Calculated properties

SrCo4Al8 (I4/mmm) by r²SCAN -> wavelength at the reflectance minimum 550 nm, dip reflectance 45 %
Ru2GaAl (P4/mmm) by r²SCAN -> wavelength at the reflectance minimum 570 nm, dip reflectance 23 %
antiperovskite Lu3AlC by r²SCAN -> wavelength at the reflectance minimum 660 nm, dip reflectance 41 %
BaPd4B (P6/mmm) by r²SCAN -> wavelength at the reflectance minimum 610 nm, dip reflectance 45 %